Calculated properties

amorphous Ga-Zn oxide (Ga:Zn = 5:1), O atom (bonded to 2 Ga and 1 Zn; 2.27 Å from the defect) at an O vacancy holding one H (charge +1; as H on metal; the missing O was bonded to 3 Ga; nearest metals Ga at 1.8 Å, Ga at 1.8 Å, Ga at 2.0 Å, Zn at 2.9 Å and Ga at 3.0 Å) by HSE06 on r2SCAN geometries (remark: such values missed their lab check; a learned potential made the glass) => ¹⁷O quadrupolar coupling constant C_Q 5.20 MHz
SiMe3Cl adsorbed on fluorinated anatase TiO2(001), with 4.7 terminal F per nm², coverage 0.78 per nm², reacted: split into SiC3H9 (on F) and Cl (on Ti), 1 Si-Cl bond opened by HSE06-D3//r2SCAN+rVV10 (remark: not checked against measurements; the real surface's reconstruction is left out; other products may be lower) => reaction energy for chemisorption from the gas, with reaction at the surface (negative = exothermic) -0.95 eV
Ni2Si (Pnma), Co_{i} migration, lattice parameters b < a < c by r²SCAN => net Bader charge of the Co atom in the transition state -0.64 e, magnetic moment of Co at the transition state 0.77 Bohr magnetons, saddle-point relaxation volume 18.6 Å3, shortest Co–Si separation in the transition-state geometry 2.08 Å, shortest Co–Ni separation in the transition-state geometry 2.14 Å
interstitial Si near the interface of Si4O5N2 on Si(001), 1.2 Å into the Si from interface 1, bonded to 1 N + 1 O + 1 Si at charge +2, bonded to 1 N + 3 Si at charge 0, Fermi level at the VBM of Si, against Si by HISS (remark: one site in one model; not checked against measurements) => formation energy of the +2 charge state 2.22 eV, formation energy of the +1 charge state 2.95 eV, formation energy of the 0 charge state 3.44 eV
OH-terminated α-cristobalite SiO2(101) with 4.9 single Si-OH groups per nm², band of the Si-O stretch of OH bonded to Si (mixed with the bend of OH bonded to Si; motion of the slab's own bonds; one mode per cell) at the reacting site before the step Hf-O-H* + Zr(NMe2)4 → Hf-O-Zr(NMe2)3* + HNMe2 (earlier: HfCl4 binds at O-H and loses Cl as HCl, then H2O replaces the grafted group's Cl with OH, releasing HCl (three times)), 1.6 nm² per periodic cell by GGA-PBEsol => mean bond length ⟨r⟩ of the stretching bonds 1.621 Å
bare monoclinic HfO2(-111), reaction WCl5 → WCl4* + Cl* (dissociative adsorption), in-plane supercell area 1.31 nm² by transition-state theory on HSE06-D3(BJ)//r2SCAN+rVV10 (remark: r2SCAN+rVV10 missed its lab check on barriers) => common logarithm of the rate constant in s⁻¹ for the adsorbed reactant to cross the barrier at 100 °C 8.1, common logarithm of the rate constant in s⁻¹ for the adsorbed reactant to cross the barrier at 200 °C 9.1, common logarithm of the rate constant in s⁻¹ for the adsorbed reactant to cross the barrier at 300 °C 9.7, common logarithm of the rate constant in s⁻¹ for the adsorbed reactant to cross the barrier at 400 °C 10.1
alpha-Al2O3 (R-3c), Nb dopant on an Al site (NbAl), total spin moment of 1 μB in the +1 charge state and 2 μB in the 0 charge state by DD-r2SCAN => (+/0) donor level above the valence band 5.61 eV, (+/0) donor level below the conduction band 4.54 eV
uncoated RuAl(110) substrate, ordered monolayer of the amine C10H6F17N (R-NH2 → RNH2*, R = 1H,1H,2H,2H-perfluorodecyl), 2-molecule cell, 2.28 molecules/nm² by rev-vdW-DF2 (remark: this kind of calculation missed its lab check; r2SCAN+rVV10's magnetism here may be an artefact) => adlayer thickness from the outermost atom of the uncoated surface to that of the adsorbates, disregarding hydrogen 10.4 Å
amorphous mixed oxide of indium, gallium and zinc in the atomic proportions 2:1:3, In atom (bonded to 5 O at 2.05 to 2.52 Å), undefected host, quenched structure no. 5 by HSE06 on r2SCAN geometries (remark: such values missed their lab check, which had only other elements; a learned potential made the glass; the sign means little, as η is near 1) => ¹¹⁵In C_Q 222 MHz
O(2×1)/W(110) with threefold-hollow adsorption at θ_O = 0.5, O atom (in C5MoO5; bonded to C; one of 5 alike) of reacted Mo(CO)6 (split into C5MoO5 (on O) and CO (on W)), adsorbed at an areal density of 0.88/nm² by PBEsol ΔSCF on r2SCAN+rVV10 geometries (remark: its lab check passed, but had no case like this; other products may be lower) => O 1s BE (vs. E_F, one-point calibration to experiment) 532.51 eV
WC (P-6m2), WC-type structure, in uniaxial strain normal to (0001), lateral lattice held by RPBE (remark: past the first instability in r2SCAN) => true stress σ at a tensile strain of 33% 98.3 GPa
TiSi2 (Fddd), freestanding 0.87-nm-thick (111)-oriented thin film, axes labelled so that a is shortest and c longest, 14-layer slab, both surfaces Si-terminated, cut plane 0.28 Å above the next Si layer, 4.4 H atoms/nm² in an ordered overlayer on the upper surface, T = 300 K, transport along [10-1] by r²SCAN (remark: not checked against measurements) => ballistic conductance per unit width for a Fermi level shift of -0.2 eV 4.42 G₀/nm, ballistic conductance per unit width for a Fermi level shift of -0.1 eV 4.03 G₀/nm, ballistic conductance per unit width for a Fermi level shift of +0.1 eV 3.81 G₀/nm, ballistic conductance per unit width for a Fermi level shift of +0.2 eV 3.43 G₀/nm
Ir atom inserted into amorphous ZrO2, lowest-energy site per supercell, averaged over supercells by PBEsol on r2SCAN geometries (remark: not checked against measurements; a learned potential made the glass) => (3+/+) transition level above the valence band 1.76 eV, (+/−) transition level above the valence band 2.43 eV
the gas-phase protolysis Ir(acac)(CO)2 + CH3SH → Ir(CH3S)(CO)2 + Hacac, Hacac: acetylacetone (enol), acac: acetylacetonate by PW6B95-D3(BJ)//ωB97X-D3(BJ) (remark: the same calculation in ωB97M-V missed its lab check on activation energies; the saddle lies below the separated products; part of the path wasn't followed, so the barrier may be higher) => 298 K activation enthalpy for the singlet channel measured from the separated-reactant asymptote 28.7 kJ/mol
3C-SiC, N dopant on a C site next to the Si vacancy (NC–VSi), 3C polytype, charge -1, spin 1, about C3v symmetry, nucleus: Si with 4 C at 1.87 to 1.89 Å, 4.64 Å from the atom with the most spin, mean of 3 alike by DD-PBE0 on HSE06 geometries => ∫(ρ↑ − ρ↓) dV over the atom's Voronoi cell 0.004 electrons
AbC AcB-stacked antiparallel heterobilayer of MgCl2 on ZrS2, sites labeled bottom to top, uppercase for anions and lowercase for cations, strained to the same lattice parameter by r2SCAN+rVV10 (remark: not checked against measurements) => Γ-point valence band edge referenced to the upper vacuum level -6.694 eV, VBM weight on layer 1 from the bottom 100 %, VBM weight on layer 2 from the bottom 0.00 %, E_CBM at M w.r.t. the vacuum above the top surface -5.239 eV, contribution of layer 1 from the bottom to the conduction band minimum 100 %, contribution of layer 2 from the bottom to the conduction band minimum 0.00 %
BiSbTe3 (P2/m), Cd dopant on a Sb site (CdSb), ordered phase of the alloy by HSE06 + a hydrogenic model with r2SCAN's band mass (remark: an unsure finite-size correction; spin-orbit coupling matters here, and is left out; this method missed its lab check) => (0/−) acceptor level above the valence band 0.00 eV, (0/−) acceptor level below the conduction band 0.63 eV
reaction Ni(acac)2(g) → Ni(s) + 3 C2H4(g) + 4 CO(g) + H2(g), acac: acetylacetonate by CCSD(T) with measured sublimation enthalpies => reaction enthalpy ΔH at T = 298 K 4.68 eV
As dangling bond (backed by one Al, one Ga and one In) near the interface of Al2O3 on As-terminated In0.5Ga0.5As(001), 1.1 Å into the In0.5Ga0.5As from interface 1, the upper As-terminated (001) face of In0.5Ga0.5As against Al2O3, total charge 0, reaction: As-H + H′2 → As-H′ + HH′ by HISS (remark: one path at one site in one model; an end point may not be fully relaxed; not checked against measurements) => energy change of the reaction (products minus reactants) 0.00 eV
As substituting for Ga near the interface of HfO2 on GaAs(110), in GaAs, 7.1 Å off interface 2, lower face (110) of GaAs against HfO2, bonded to 4 As by HISS (remark: one site in one model; shallow levels aren't counted) => lowest-energy charge state with the Fermi level at the GaAs valence band edge 2 e, stable charge q at the GaAs conduction-band edge Fermi level position 0.00 e
amorphous In-Ga-Zn oxide (In:Ga:Zn = 1:1:4), O atom (bonded to 2 In and 2 Zn; 2.56 Å from the defect) at an O vacancy holding one H (charge -1; as H on metal; the missing O was bonded to 1 In and 2 Zn; nearest metals Zn at 1.6 Å, Zn at 1.8 Å, In at 1.8 Å, Zn at 2.8 Å and In at 2.9 Å) by HSE06 on r2SCAN geometries (remark: such values missed their lab check; a learned potential made the glass; metals trap two of the electrons, and in HSE06 such forms are almost never as stable as charge +1) => ¹⁷O quadrupolar coupling constant C_Q -1.85 MHz
gaseous Sn(allyl)Cl3, name: (allyl)trichlorotin by binary-encounter-Bethe (BEB) theory on G0W0 levels//ωB97X-D3(BJ) (remark: this method missed its lab check) => maximum total electron-impact ionization cross section 21.4 Å²
interstitial Si near the interface of SiO2 on Si(001) (model 3), 5.4 Å into Si from interface 1, 4 Si bonds at q = +2, 4 Si bonds at q = -1 by HSE (remark: one site in one model; a metastable level; the defect moves or rebonds away from this site; its depth differs with its charge; this method missed its lab check) => E(+1/0) − E_V, with E_V of Si 0.47 eV, thermodynamic transition level (+1/0), energy below the conduction band minimum of Si 0.66 eV, (+1/0) charge transition level above the VBM of amorphous SiO2 3.88 eV, conduction band minimum of amorphous SiO2 minus the (+1/0) charge transition level 3.59 eV
CC(O)CO/Ir(100) by rev-vdW-DF2 => Bader net charge Q_ads -0.58 e, adsorption-induced work function change at a coverage of one adsorbate per 1.19 nm² 0.51 eV, highest unscaled harmonic adsorbate frequency ω_max 1767 1/cm